Calculated properties

* O2I (P21/c), neutral O vacancy (site 3 of 4), 24-atom cell: r2SCAN+D3(BJ) average nearest-neighbor outward relaxation at the defect site -0.088 Å, maximum host-atom displacement 0.391 Å
* tetragonal ordered Ga$_{0.2}$Al$_{0.8}$As (I$\bar{4}$m2): PBEsol atomic volume 22.8 Å³ per atom
* tetragonal Sc$_2$BiO$_2$(101) surface (I4/mmm), 7.0 Å thin film: HSE06 (remark: doubtful: it includes the strain energy of another functional's geometry) surface energy γ 0.93 J/m2
* trigonal Ti$_3$CAsN (P$\bar{3}$m1), N$_\text{As}^{0}$ center, supercell size: 48 atoms, reference: pure elements: HSE06 (remark: doubtful: it includes the strain energy of another functional's geometry) E$_f$ 0.84 eV
* 4Hb-tantalum disulfide, Pd$_\text{Ta}$ center (site 1 of 2), substituted fraction x = 1/12: r²SCAN electronic density of states near the Fermi level (within about 0.4 eV) 0.492 states/eV per atom
* monoclinic CdHgZn$_2$Te$_4$(010) surface (Cm), 4.4 Å thin film: HSE12 calculated E$_g$ 3.27 eV
* AlB2-type tantalum diboride (P6/mmm): LDA electronic density of states near the Fermi level (within about 0.4 eV) 0.309 states/eV per atom
* hexagonal ZrAuGa (P$\bar{6}$m2): r²SCAN lattice constant a 4.344 Å, unit-cell parameter c 6.794 Å, ρ 10.71 g/cm³, average nearest-neighbour interatomic distance 2.671 Å, shortest nearest-neighbor distance 2.562 Å
* tetragonal Fe$_5$Pt$_3$Pd$_2$(101) surface (P4/mmm), 10.6 Å thin film: HSE06 calculated E$_g$ 0.00 eV
* CaAg3In (I4mm), (100) surface, 8.2 Å film: r2SCAN+SOC (remark: doubtful) electronic density of states near the Fermi level (within about 0.2 eV) 0.498 states/eV per atom
* orthorhombic RuNi$_5$Al$_6$(010) surface (Cmmm), 12.3 Å thin film: LDA vacuum work function 4.81 eV
* In4GaAs5 (I-4), (100) surface, 19.0 Å film: HSEsol ionization potential 4.97 eV
* CdHgSSe (P3m1): r²SCAN E$_f$ -0.49 eV atom⁻¹
* cubic MoCo$_2$Al(110) surface (Fm$\bar{3}$m), 6.2 Å thin film: HSE06 calculated E$_g$ 0.00 eV
* YGaSe2 (R-3m), (11-20) surface, 4.0 Å film: PBEsol E$_{vac}$ − E$_{CBM}$ 3.16 eV
* monoclinic FrAgF$_5$ (C2/m): PBEsol θ$_D$^el 153.1 K
* orthorhombic PbZrO$_3$ (lead zirconate) (Imma), Nb$_\text{Zr}$ center, substituted fraction x = 1/6: PBEsol substitutional energy 2.68 eV
* tetragonal Hg$_2$PoTe (P4/mmm): HISS electronic density of states near the Fermi level (within about 0.4 eV) 0.411 states/eV per atom, mixing energy relative to HgPo and HgTe in the Fm$\bar{3}$m structure 4.440 meV/atom
* monoclinic ZrTiSeTe$_3$ (Pm), Al$_\text{Ti}$ center, substituted fraction x = 1/4: r2SCAN+D3(BJ) substitutional energy 1.74 eV
* tetragonal BeGaAlSe$_4$ (I$\bar{4}$), V$_\text{Al}^{0}$ center, supercell size: 56 atoms, reference: pure elements: r2SCAN+D4 (remark: doubtful: it includes the strain energy of another functional's geometry) E$_f$ 5.39 eV
* tetragonal ordered Ge$_{0.25}$Si$_{0.75}$(110) surface (I$\bar{4}$2d), H-terminated 11.6 Å slab: HSEsol+SOC ionization potential 4.92 eV
* TaW2Mo2 (R-3m): r²SCAN electronic density of states near the Fermi level (within about 0.4 eV) 0.430 states/eV per atom
* hexagonal Sc$_6$Zr$_2$Ag(10$\bar{1}$0) surface (P$\bar{6}$2m), 7.3 Å thin film: r²SCAN surface energy γ 1.56 J/m2
* orthorhombic La$_4$As$_2$TeS (Imma): HSE06 (remark: doubtful: it includes the strain energy of another functional's geometry) E$_f$ -1.97 eV atom⁻¹
* HfIn15Bi16 (I-4m2): HSE06 electronic density of states near the Fermi level (within about 0.4 eV) 0.300 states/eV per atom
* tetragonal ordered Mg$_{0.75}$Zn$_{0.25}$Pt (I4/mmm), V$_\text{Zn}^{0}$ center, supercell of 32 atoms: r²SCAN average nearest-neighbor outward relaxation at the defect site -0.025 Å, maximum host-atom displacement 0.110 Å
* tetragonal Ag$_2$HgGeTe$_4$ (I$\bar{4}$), Pt$_\text{Ag}$ center (site 1 of 2), substituted fraction x = 1/8: r²SCAN substitutional energy 0.54 eV
* tetragonal Pd$_4$P(001) surface (I4$_1$/a), 8.3 Å thin film: r²SCAN average nearest-neighbour interatomic distance 2.261 Å, slab thickness between the outermost nuclei 7.130 Å, shortest nearest-neighbor distance 2.217 Å
* trigonal BaIrAlO$_6$ (P312), Ba$_\text{i}^{0}$ center, supercell size: 54 atoms, reference: pure elements: PET-OMat-S (machine-learned potential) E$_f$ -3.71 eV
* monoclinic ordered In$_{0.25}$Ga$_{0.75}$Sb (Pm), Ge$_\text{Ga}$ center (site 2 of 3), substituted fraction x = 1/12: LDA calculated electronic gap between occupied and empty levels 0.000 eV
* triclinic ordered Sn$_{0.5}$Ge$_{0.4375}$Si$_{0.0625}$ (P1), Pb$_\text{Sn}$ center (site 3 of 8), substituted fraction x = 1/16: HSE06 (remark: doubtful: it includes the strain energy of another functional's geometry) substitutional energy 0.51 eV
* orthorhombic MnFe$_3$Ni (Fmm2): PBEsol+DMFT largest lasting magnetic moment of any d shell in the paramagnetic regime 1.828 μB, maximum instantaneous local moment of a d shell 2.579 μB